Q: What does PBEsol give for GaAl3N2P2 (P3m1)?
A: The bulk modulus is 114 GPa.

Q: What does HLE17 give for Li4HF3 (Pm-3m) (under uniaxial strain of +1.5% in the [111] direction, other dimensions fixed)?
A: The calculated smallest direct gap is 8.674 eV.

Task: estimate the HSE06 result for IrSnTe (P21/c).
Answer: calculated band gap 0.94 eV

Q: What does r²SCAN give for HgAl8 (I4/mmm) (remark: doubtful)?
A: The density of states within about 0.2 eV of the Fermi level is 0.297 states/eV per atom.

Q: What does r²SCAN give for PbCd3S3Se (R3m) (under 2 GPa)?
A: The calculated band gap is 1.43 eV.

Q: What does SevenNet-l3i5 (machine-learned potential) give for Ti4Co8Sn3Si (R-3m)?
A: The volume is 13.6 Å³ per atom.

Q: What does r²SCAN give for TiMnIrRu (F-43m)?
A: The magnetic moment is 1.03 μB per atom.

Q: What does RS-DDH give for C6H8N2O2 (P21/c) (+1.2% biaxial strain in the (001) plane)?
A: The calculated band gap is 4.47 eV.

When H2NiO2 (P-3m1) is measured, the optical gap is 3.7 eV (approximate, p-type, discharged electrode material, optical absorption).
Task: estimate the rev-vdW-DF2 result for H2NiO2 (P-3m1).
Answer: calculated band gap 0.92 eV

Q: What does PET-OMat-S (machine-learned potential) give for Al3Mo2Cu (P4/mmm) (on the lattice of Ti3Mo2Cu)?
A: The elastic constant C11 is 49.83 GPa, the elastic constant C12 is 52.81 GPa, the elastic constant C13 is 137.2 GPa, the elastic constant C33 is 103.4 GPa and the elastic constant C44 is 61.82 GPa.

Q: What does HSE06 give for MgMnCoPt (F-43m)?
A: The magnetic moment is 1.53 μB per atom.

Task: estimate the MACE-MPA-0 (machine-learned potential) result for NiPdIn2 (Pmm2) (-1% biaxial strain in the (001) plane).
Answer: volume 16.6 Å³ per atom

Q: What does r²SCAN give for Ti2CoCuAl4 (R-3m) (+0.5% biaxial strain in the (11-20) plane)?
A: The lattice constant c is 20.82 Å, the density is 4.807 g/cm³, the mean distance to the nearest neighbour is 2.515 Å, the shortest distance from Cu to its first shell of neighbours is 2.708 Å, the longest distance from Cu to its first shell of neighbours is 2.918 Å and the strain normal to the (11-20) plane is -0.675 %.

Task: estimate the HSE06 result for Rb2Ag2HfSe4 (C222) (remark: doubtful: it includes the strain energy of another functional's geometry).
Answer: formation energy -1.12 eV per atom

Q: What does rVV10 give for OsS2Cl12 (C2/m)?
A: The magnetic moment is 0.13 μB per atom.

Task: estimate the r2SCAN+D3(BJ)-ATM result for Y3VO6 (R3).
Answer: largest spin moment on one atom 1.659 μB

Q: What does MACE-MPA-0 (machine-learned potential) give for ZnSc2GeO6 (P4/mmm)?
A: The lowest optical phonon at the zone centre (negative if imaginary) is -291.9 cm⁻¹.

Q: What does MACE-MPA-0 (machine-learned potential) give for Ni3AuSn2 (P6/mmm) (P6/mmm order with 67% unlike pairs)?
A: The volume is 17.2 Å³ per atom.

Task: estimate the r²SCAN result for Zn4HgO5 (C2/m).
Answer: volume 11.0 Å³ per atom

Task: estimate the PBEsol result for FrRbMnF5 (Pmmm).
Answer: bulk modulus 23 GPa

Task: estimate the SG4 result for Lu2Ge2O5 (P-3m1).
Answer: onset of strong absorption (10 per μm) 2.150 eV, reflectance at 589 nm 25.86 %, refractive index at 589 nm 2.999, extinction coefficient at 589 nm 0.434, refractive index at 193 nm 2.072 and extinction coefficient at 193 nm 1.510

Q: What does r²SCAN give for MgCdSn4O6 (Pm)?
A: The formation energy is -1.51 eV per atom.

Task: estimate the r²SCAN result for Ba2HfO4 (I4/mmm).
Answer: bulk modulus 120 GPa

Q: What does HSE06 give for WPd2Se6 (C2/m) (remark: doubtful: it includes the strain energy of another functional's geometry)?
A: The formation energy is -0.21 eV per atom.